DFT results

clean Mo(110) surface, surface Mo atom (bonded to 10 Mo, and to C of the adsorbate; level with the adsorbate-free surface's top heavy atom) beside intact adsorbed Ru(EtCp)2, coverage 0.89 per nm²; r2SCAN on r2SCAN+rVV10 geometries (remark: partly dissociated, with a bond stretched by over 18%); Mo Bader charge (ground state): 0.13 e; final-state partial charge on Mo from Bader analysis, including the charge of the core hole: -0.32 e